Computed values

- orthorhombic Ba1 Mg1 O2(001) slab [Pnma], slab thickness = 12.0 Å: DFT (PBEsol) computed E_gap 2.97 eV
- rhombohedral Ag2 Cu7 [R3̄]: DFT (PBEsol) lowest optical phonon frequency at Γ (imaginary shown as negative) 82.19 1/cm
- orthorhombic Fr1 H5 Rb4(100) slab [Immm], slab thickness = 8.5 Å: rSCAN VBM depth below vacuum 3.29 eV
- fluorite-type PtIn₂(311) slab, slab thickness = 9.6 Å: hybrid DFT (HSE06) computed E_gap 0.00 eV
- monoclinic C1 Hf4 N4 Nb1 [Cm]: DFT (r2SCAN) density of states within about 0.4 eV of the Fermi energy 0.315 states/eV per atom
- orthorhombic Lu2 O5 Zr1(010) slab [Cmcm], slab thickness = 10.9 Å: DFT (PBEsol) computed minimum vertical band gap 3.109 eV
- monoclinic Mg2 Pd3 Zn4(010) slab [C2/m], slab thickness = 5.9 Å: DFT (PBEsol) density of states within about 0.2 eV of the Fermi energy 0.390 states/eV per atom
- Hf2TiNbN4 [R3m], (11-20) surface, 7.8 Å film: DFT (r2SCAN) density of states within about 0.2 eV of the Fermi energy 0.449 states/eV per atom
- Zr2TiVS8 [P-3m1], neutral H interstitial, 36-atom cell: DFT (r2SCAN) (remark: doubtful: the moment doesn't fit the electron count, so bands are partly filled on this k-mesh) total spin magnetic moment of the cell 3.197 Bohr magnetons, max. atomic spin moment m_s 1.422 Bohr magnetons
- monoclinic C1 Fe2 La2 Si2 [C2/m]: DFT (r2SCAN) mass per unit volume 6.112 g/cm^3, avg. NN distance r_NN 2.192 Å, unit-cell parameter a 10.93 Å, length of lattice vector b 3.998 Å, cell parameter along the c axis 7.110 Å, lattice parameter β (conventional cell) 126.8 degrees
- Sc3RuCoGa4 [P3], neutral Sc vacancy, 27-atom cell: DFT (PBEsol) density of states within about 0.4 eV of the Fermi energy 0.618 states/eV per atom
- hexagonal MgB₂(101̄1) slab, slab thickness = 6.3 Å: r²SCAN+rVV10 workfunction 3.79 eV